Simulation summary

Formula	Space group	Method	Remark	Result
NaAgCaSnS4	I-4	MACE-MPA-0 (machine-learned potential)	-	minimum optical phonon frequency ω_min at the Γ point (imaginary modes negative) 53.59 cm^-1
Mg2Cd2HgSe5	Imm2	LDA	-	calculated E_gap 0.77 eV
AgSb₃O₆	No. 10	HSE06	without LO-TO splitting	ω_max(Γ) 697 cm^-1
GaY₂Ge	No. 38	PET-MAD-S 1.6 (machine-learned potential)	-	G_H 47.46 GPa; VRH-averaged elastic modulus E 115.3 GPa; ν (Hill average) 0.214; longitudinal wave velocity of the polycrystalline aggregate 4.790 km/s; transverse elastic wave velocity in the polycrystal 2.888 km/s; Debye temperature from elastic constants 332.6 K